Computed values

Calculations on a (110) slab of FeAl₆ (Cmcm, orthorhombic) (spin-unpolarized) with r2SCAN yield a WF of 4.49 eV.
Calculations on a (312̄) slab of CaAgZn (C2/m, monoclinic) with r2SCAN yield a WF of 3.31 eV.
With r2SCAN, we obtain for a (0001) slab of CaCu₂Si (P6₃/mmc, hexagonal) a WF of 2.70 eV.
Calculations on a (100) slab of PtCuIn₄ (P4/mmm, tetragonal) with r2SCAN yield a WF of 4.18 eV.
Calculations on a (210) slab of MoRhSi (Pnma, orthorhombic) with r2SCAN yield a WF of 4.77 eV.
Calculations on a (112̄3) slab of Ti₃PtC (R3̄c, rhombohedral) with r2SCAN yield a WF of 4.27 eV.
Calculations on a (011) slab of Ni₂Pd (Immm, orthorhombic) with r2SCAN yield a WF of 4.48 eV.
Calculations on a (111) slab of Ru₃Ge₇ (Im3̄m, cubic) with r2SCAN yield a WF of 4.60 eV.
With r2SCAN, we obtain for a (112) slab of Fe₂MnAl (I4/mmm, tetragonal) a WF of 4.65 eV.
Calculations on a (115) slab of Cu₁₉Ge (P4/mmm, tetragonal) with r2SCAN yield a WF of 4.83 eV.
With r2SCAN+rVV10, we obtain for a (311) slab of cubic Laves phase LaAl₂ (Fd3̄m, cubic) a WF of 3.30 eV.
Calculations on a (112̄0) slab of BaTaS₃ (P6₃/mmc, hexagonal) with r2SCAN+rVV10 yield a WF of 3.75 eV.